Crystal; System; Theory; Remark; Most stable defect charge state with the Fermi energy at the amorphous ZrO2 valence-band edge [e]; Stable defect charge for the Fermi level at the bottom of the conduction band of amorphous ZrO2 [e]
Al on Zr's site near the interface of amorphous ZrO2 on amorphous Al2O3; 2.7 Å into the amorphous ZrO2 from interface 1, at a site bonded to 8 O; TASK; "one site in one model; shallow levels aren't counted; includes a wider rearrangement of the stack"; 1; -1